r²SCAN predicts that BaPt(AsO4)2 (C2/m) has an elastic constant (C46) of -15.4 GPa.